First-principles data

| Formula | Functional | Work of separation [J/m²] | Shortest distance across [Å] | Contact potential [eV] |
|---|---|---|---|---|
| Ti(10$\bar{1}$1) [P6$_{3}$/mmc]/TbHg(110) [Pm$\bar{3}$m] junction | r²SCAN+rVV10 | 2.88 | 2.77 | 0.31 |